compound & symmetry & case & method & remark & highest optical phonon frequency at Γ [cm-1] \\
\hline
BaGe$_{3}$Pd & I4mm & 2 GPa & DFT (PBEsol) & without LO-TO splitting & 214 \\
SrZn$_{3}$ & R$\bar{3}$m & - & PET-OMat-S (machine-learned potential) & without LO-TO splitting & 186 \\